DFT results

Calculations on tetragonal Ag3NiAl4 in P4/mmm with HSE06 hybrid DFT yield a mean atomic volume of 15 Å³/atom. With LDA (VWN), we obtain for rhombohedral BaPdNiGa in R3m a density of states within about 0.2 eV of the Fermi energy of 0.535 states/eV per atom and a Fermi velocity averaged over the Fermi surface of 4.315 10⁵ m/s. With MS-B86bl, we obtain for triclinic CuGeF6 in P-1 a maximum local spin moment of 0.808 μ_B. With DFT (PBEsol), we obtain for Ba2AgAuO4 in C2/m (on the lattice of Sr2AgAuO4) an average nearest-neighbor distance of 2.131 angstrom and a Ba-site bond length averaged over the 6 nearest neighbours of 2.561 angstrom. Calculations on tetragonal Ta3Ga in P4/mmm with DFT (PBEsol) yield a calculated bandgap of 0.0 eV. With MN15-L, we obtain for tetragonal BaYTe2 in P4/mmm a density of states within about 0.2 eV of the Fermi energy of 0.442 states/eV per atom and a Fermi velocity averaged over the Fermi surface of 6.218 10⁵ m/s. Calculations on tetragonal RbNa2BN2 in I4/mmm (with the lattice vectors of KNa2BN2) with HSE06 hybrid DFT yield a calculated bandgap of 3.5 eV. With SevenNet-l3i5 (machine-learned potential), we obtain for orthorhombic CdMn2NAs in Cmcm (remark: doubtful: it relaxed to a cell whose proportions differ from the given one's by over 8%) a lowest ω_opt(Γ) (< 0 if imaginary) of 29.06 cm^-1.